With PBEsol+SOC, we obtain for a (100)-oriented UIrSi₃ surface in I4mm, #107 (4.1 Å thick layer) a total magnetic moment per atom of 0.31 μ_B/atom.
Calculations on Cs₂KMoCl₆ in Fm3̄m, #225 with PBEsol yield a total magnetic moment per atom of 0.30 μ_B/atom.
Calculations on a (110)-oriented SrLaCoH₆ surface in F4̄3m, #216 (10.3 Å thick layer) with rMS-RPBEl yield a total magnetic moment per atom of 0.22 μ_B/atom.
Calculations on a (010)-oriented BaFeN₃ surface in C2/m, #12 (6.6 Å thick layer) with PBEsol (remark: doubtful) yield a total magnetic moment per atom of 0.06 μ_B/atom.
With HISS, we obtain for a film with its surfaces parallel to the (001) planes of Co₃PtNi₂ (t ≈ 10 Å, outermost Co atoms replaced with Fe) (remark: doubtful: the run may have ended in a false, metastable or unconverged electronic or spin state) a total magnetic moment per atom of 1.60 μ_B/atom.
With HSE06, we obtain for the (110) surface of CrGeO4 in I41md (6.6 Å film) a total magnetic moment per atom of 0.33 μ_B/atom.
With PBEsol, we obtain for a (100)-oriented Pu₂Pt₂In surface in P4/mbm, #127 (11.3 Å thick layer) (remark: not the ground state) a total magnetic moment per atom of 2.12 μ_B/atom.
With PBEsol, we obtain for the (100) surface of CaMnFeSi2 in I-4m2 (5.8 Å film) a total magnetic moment per atom of 0.77 μ_B/atom.
Calculations on a film with its surfaces parallel to the (110) planes of GdCu₂In (t ≈ 9 Å, outermost Gd atoms replaced with Lu) with PBEsol yield a total magnetic moment per atom of 0.90 μ_B/atom.
Calculations on a (110) film of VPt8 (about 12 Å thick, with Ni for the outermost Pt) with PBEsol yield a total magnetic moment per atom of 0.04 μ_B/atom.
Calculations on FeCu4Se2S2 in Fmm2 with PBEsol yield a total magnetic moment per atom of 0.44 μ_B/atom.
With HSE06, we obtain for a (110)-oriented Nb₅Cr₄Fe surface in P4/mmm, #123 (8.6 Å thick layer) a total magnetic moment per atom of 0.77 μ_B/atom.
With r2SCAN, we obtain for a (101̄0)-oriented IrNi₅ surface in P6̄2m, #189 (7.5 Å thick layer) a total magnetic moment per atom of 0.82 μ_B/atom.
With optPBE-vdW, we obtain for a (112̄0)-oriented TaVCrC₂ surface in R3m, #160 (8.9 Å thick layer) a total magnetic moment per atom of 0.10 μ_B/atom.
With PBEsol, we obtain for MnFeAlB₂ in C2/m, #12 a total magnetic moment per atom of 0.39 μ_B/atom.
With r2SCAN, we obtain for a film with its surfaces parallel to the (100) planes of CrRh₃ (t ≈ 8 Å, outermost Cr atoms replaced with V) (remark: doubtful) a total magnetic moment per atom of 0.27 μ_B/atom.